| Formula | Case | Method | Remark | Result |
|---|---|---|---|---|
| cubic SrTiO₃ (Pm-3m) with a 4.17% H fraction on the O sublattice (2.1×10²¹ cm⁻³) | neutral dopants in a periodic supercell, undoped r2SCAN lattice parameters, without SOC | LAK on r²SCAN geometries | not checked against measurements | shift on doping of the lowest level into which the valence band edge splits -0.581 eV; spectral weight of the lowest level into which the valence band edge splits 8 %; shift on doping of the second-lowest level into which the valence band edge splits -0.373 eV; spectral weight of the second-lowest level into which the valence band edge splits 9 %; shift on doping of the third-lowest level into which the valence band edge splits -0.075 eV; spectral weight of the third-lowest level into which the valence band edge splits 38 % |
| hydrogen-doped cubic-phase SrTiO₃ (Pm-3m) (H on 1.23% of O sites, 6.2×10²⁰ H atoms per cm³) | neutral dopants in a periodic supercell, undoped r2SCAN lattice parameters, without SOC | TASK on r²SCAN geometries | not checked against measurements | shift on doping of the lowest level into which the valence band edge splits -0.252 eV; spectral weight of the lowest level into which the valence band edge splits 12 %; shift on doping of the second-lowest level into which the valence band edge splits -0.018 eV; spectral weight of the second-lowest level into which the valence band edge splits 84 % |
| P-substituted ZnO (P63mc, Zn-site dopant fraction 6.25%, dopant concentration 2.6×10²¹ cm⁻³) | periodic charge-neutral dopants, lattice of the undoped crystal from r2SCAN, site point group m, no spin-orbit coupling | HSE06 on r²SCAN geometries | not checked against measurements; the valence band edge is ill-defined | shift on doping of the lowest level into which the valence band edge splits -0.032 eV; spectral weight of the lowest level into which the valence band edge splits 43 %; shift on doping of the second-lowest level into which the valence band edge splits 0.095 eV; spectral weight of the second-lowest level into which the valence band edge splits 14 % |
| P63mc 4H-SiC with 2.78% Pb occupancy of the C sublattice (1.3×10²¹ cm⁻³) | dopants: neutral and periodic, site: hexagonal, neighbors: 4 Si, lattice: undoped r2SCAN, site symmetry: 3m, SOC: off | TASK on r²SCAN geometries | not checked against measurements; another form is close in energy, and other methods may prefer it | shift on doping of the lowest level into which the valence band edge splits -0.215 eV; spectral weight of the lowest level into which the valence band edge splits 78 %; shift on doping of the second-lowest level into which the valence band edge splits 1.673 eV; spectral weight of the second-lowest level into which the valence band edge splits 15 % |